Simulation summary

r²SCAN predicts that Gd2Re3B6 [C2/c] has a site-projected magnetic moment of Gd of 6.98 μ_B. r2SCAN+U+rVV10 gives CrH2Cl6 [C2/c] a site-projected magnetic moment of Cr of 2.14 μ_B. r²SCAN predicts that MnRuAs [P-62m] has a site-projected magnetic moment of Mn of 3.90 μ_B and a site-projected magnetic moment of Ru of 0.21 μ_B. r2SCAN+U predicts that CuNiF4 [Cmmm] has a site-projected magnetic moment of Cu of -0.82 μ_B and a site-projected magnetic moment of Ni of 1.74 μ_B.